Simulation summary

Compound & System & Functional & Remark & Result \\
\hline
LaF3 (0001) & ligand transfer F* + BCl3 → Cl* + BFCl2, which hands Cl to a top La atom (originally bonded to 9 F; already with 2 Cl in place of as many F), cell area 1.33 nm² & r2SCAN+rVV10 & not checked against measurements & energy of the most strongly bound state found relative to the separated reactants -1.95 eV \\
fluorinated β-Ga2O3(010), with 11.6 F per nm² & ligand transfer F* + SiCl(CH3)3 → Cl* + SiF(CH3)3, which hands Cl to a top Ga atom (originally bonded to 3 F and 2 O), 1.37 nm² cell & ωB97M-V//r2SCAN+rVV10 & not checked against measurements; the surface is metastable, as it has a lower form & energy of the most strongly bound state found relative to the separated reactants -1.92 eV; ΔE_rxn from the most strongly bound state found to the separated products 1.15 eV \\
ScF3(100) at its fivefold site & ligand transfer F* + AlCl(CH3)2 → Cl* + AlF(CH3)2, which hands Cl to a top Sc atom (originally bonded to 5 F; already with 1 Cl in place of as many F), 1.62 nm² cell & ωB97M-V//r2SCAN+rVV10 & not checked against measurements & energy of the most strongly bound state found relative to the separated reactants -2.45 eV \\